Simulation summary

## Cs2K3ClI4 (Immm)
DFT-PBEsol results
remark: doubtful: the cell and its end members may not have kept one structure
energy of mixing from Cs5ClI4 and K5ClI4 in the Immm structure: 12.44 meV/atom